{"compound": "amorphous Al2O3 with 7.2 OH per nm²", "system": "C atom (bonded to 3 H and O; one of 4 alike) of intact adsorbed Ti(OMe)4, coverage 0.90 per nm²", "method": "r²SCAN ΔSCF on r²SCAN+rVV10 geometries", "remark": "its lab check passed, but had no case like this; one small patch, and a learned potential made the glass; the surface is metastable, as it has a lower form", "C 1s BE (vs. E_vac of the adsorbate-free surface, one-point calibration to experiment) [eV]": 291.87}
{"compound": "NH2/NH-terminated a-Si3N4 (4.3 NH2 nm⁻², 4.3 NH nm⁻²)", "system": "C atom (in C6O6W; bonded to O and W; 4.3 Å above the adsorbate-free surface's top heavy atom) of reacted W(CO)6 (inserted into a surface Si-N bond), adsorption density 0.86 nm⁻²", "method": "r²SCAN ΔSCF on r²SCAN+rVV10 geometries", "remark": "its lab check passed, but had no case like this; one small patch, and a learned potential made the glass; the surface is metastable, as it has a lower form; other products may be lower", "C 1s BE (vs. E_vac of the adsorbate-free surface, one-point calibration to experiment) [eV]": 289.99}
{"compound": "a-SiO2 with OH coverage of 4.1 nm⁻²", "system": "C atom (in a molecule with no bond to the surface; bonded to O and Ru; C-O 1.17 Å, C-Ru 1.86 Å) of intact adsorbed tricarbonyl(1,3-cyclohexadiene)ruthenium, adsorption density 0.69 nm⁻²", "method": "r²SCAN ΔSCF on r²SCAN+rVV10 geometries", "remark": "its lab check passed, but had no case like this; one small patch, and a learned potential made the glass; the surface is metastable, as it has a lower form", "C 1s BE (vs. E_vac of the adsorbate-free surface, one-point calibration to experiment) [eV]": 292.80}
{"compound": "gaseous N,N'-diisopropylacetamidine (HiPr-amd)", "system": "C atom (bonded to 2 N and C), free molecule", "method": "RPBE ΔSCF on r²SCAN+rVV10 geometries", "C 1s XPS binding energy on the vacuum scale with single-line experimental calibration [eV]": 291.66, "C 1s core-level shift with respect to C bound to 4 H atoms in gaseous CH4 [eV]": 0.82}
{"compound": "Si(100)-(2×1), with one Cl on each dimer atom", "system": "C atom (in C2H4; bonded to 2 H and C, and to Si of the surface; one of 2 alike) of reacted C2H4 (inserted into a surface Si-Si bond), coverage 0.85 per nm²", "method": "PBEsol ΔSCF on r²SCAN+rVV10 geometries", "remark": "other products may be lower", "C 1s BE (vs. E_vac of the adsorbate-free surface, one-point calibration to experiment) [eV]": 289.52}
{"compound": "clean c-TaN(100) with a distorted structure", "system": "C atom (in C3H9Si; bonded to 3 H and Si; one of 3 alike) of reacted SiMe3(NMe2) (split into C3H9Si (on N) and C2H6N (on Ta)), adsorption density 0.65 nm⁻²", "method": "r²SCAN ΔSCF on r²SCAN+rVV10 geometries", "remark": "its lab check passed, but had no case like this; the thin slab distorts; the surface is metastable, as it has a lower form; the slab is probably too thin, so it may be 0.4 eV off; other products may be lower", "binding energy Eb of the carbon 1s level with respect to the Fermi energy after calibration to one experimental line [eV]": 285.14}
{"compound": "gaseous N,N'-diisopropyl-N'',N''-dimethylguanidine (Hguan)", "system": "C atom (bonded to H, N and 2 C; C-N 1.45 Å, C-C 1.52 to 1.53 Å), free molecule", "method": "r²SCAN ΔSCF on r²SCAN+rVV10 geometries", "C 1s XPS binding energy on the vacuum scale with single-line experimental calibration [eV]": 290.84, "C 1s core-level shift with respect to C bound to 4 H atoms in gaseous CH4 [eV]": 0.00, "initial-state contribution to the C 1s core-level shift relative to C bonded to 4 H in gas-phase CH4 [eV]": 1.18, "final-state contribution to the C 1s core-level shift relative to C bonded to 4 H in gas-phase CH4 [eV]": -1.18}
{"compound": "gaseous fluoromethane (CH3F)", "system": "C atom (bonded to 3 H and F), free molecule", "method": "r²SCAN ΔSCF on r²SCAN+rVV10 geometries", "C 1s XPS binding energy on the vacuum scale with single-line experimental calibration [eV]": 293.60, "C 1s core-level shift with respect to C bound to 4 H atoms in gaseous CH4 [eV]": 2.76, "initial-state contribution to the C 1s core-level shift relative to C bonded to 4 H in gas-phase CH4 [eV]": 2.55, "final-state contribution to the C 1s core-level shift relative to C bonded to 4 H in gas-phase CH4 [eV]": 0.21}
{"compound": "bare GaN(10-10)", "system": "C atom (in C2H5S; bonded to 3 H and C) of reacted EtSH (split into C2H5S (on Ga) and H (on N)), coverage 1.01 per nm²", "method": "PBEsol ΔSCF on r²SCAN+rVV10 geometries", "remark": "its lab check passed, but had no case like this; other products may be lower", "C 1s BE (vs. E_vac of the adsorbate-free surface, one-point calibration to experiment) [eV]": 289.52}
{"compound": "bare NiSi(010), in the setting Pnma, whose b is the shortest axis", "system": "C atom (in C2H5; bonded to 2 H and C, and to Si of the surface) of reacted ZnEt2 (split into C2H5Zn (on Ni and Si) and C2H5 (on Si)), coverage 0.44 per nm²", "method": "r²SCAN ΔSCF on r²SCAN+rVV10 geometries", "remark": "its lab check passed, but had no case like this; the thin slab distorts; the surface is metastable, as it has a lower form; other products may be lower", "binding energy Eb of the carbon 1s level with respect to the Fermi energy after calibration to one experimental line [eV]": 283.65}
{"compound": "pristine CoSi2(111) terminated by a complete Si–Co–Si triple layer", "system": "C atom (bonded to O and 2 C, and to Co of the surface) of intact adsorbed hexafluoroacetylacetone (enol), adsorption density 0.91 nm⁻²", "method": "r²SCAN ΔSCF on r²SCAN+rVV10 geometries", "remark": "its lab check passed, but had no case like this", "binding energy Eb of the carbon 1s level with respect to the Fermi energy after calibration to one experimental line [eV]": 285.76}
{"compound": "hydroxylated monoclinic HfO2(-111), with 2.3 terminal OH and 2.3 bridging OH per nm²", "system": "C atom (bonded to 2 H, C and Al, and to Hf of the surface) of intact adsorbed AlEt3, coverage 0.76 per nm²", "method": "PBEsol ΔSCF on r²SCAN+rVV10 geometries", "remark": "its lab check passed, but had no case like this; a bond of the surface opens", "C 1s BE (vs. E_vac of the adsorbate-free surface, one-point calibration to experiment) [eV]": 288.76}
{"compound": "bare WC(0001), ending in W", "method": "PBEsol ΔSCF on r²SCAN+rVV10 geometries", "remark": "its lab check passed, but had no case like this", "bulk C 1s BE (interior line, vs. EF, calibrated to one measured peak) [eV]": 283.01}
{"compound": "(-111)-oriented monoclinic ZrO2 after surface hydroxylation (4.5 × 10¹⁴ OH/cm² in bridging sites)", "system": "C atom (bonded to 3 F and C; one of 2 alike) of intact adsorbed hexafluoroacetylacetone (enol), adsorption density 0.75 nm⁻²", "method": "r²SCAN ΔSCF on r²SCAN+rVV10 geometries", "remark": "its lab check passed, but had no case like this; at best metastable, as a reacted form is lower; a bond of the surface opens", "C 1s BE (vs. E_vac of the adsorbate-free surface, one-point calibration to experiment) [eV]": 296.86}
{"compound": "clean (110) surface of tungsten", "system": "C atom (bonded to H, N and C, and to W of the surface; one of 2 alike) of intact adsorbed pyrrole, adsorption density 0.88 nm⁻²", "method": "r²SCAN ΔSCF on r²SCAN+rVV10 geometries", "remark": "its lab check passed, but had no case like this", "binding energy Eb of the carbon 1s level with respect to the Fermi energy after calibration to one experimental line [eV]": 284.77}
{"compound": "clean (0001) surface of ruthenium", "system": "C atom (in C2H6In; bonded to 3 H and In; one of 2 alike) of the adsorbed product of the step InMe3 → InMe2* + Me*, adsorption density 0.99 nm⁻²", "method": "RPBE ΔSCF on r²SCAN+rVV10 geometries", "remark": "its lab check passed, but had no case like this; the product may have lower forms", "binding energy Eb of the carbon 1s level with respect to the Fermi energy after calibration to one experimental line [eV]": 282.90}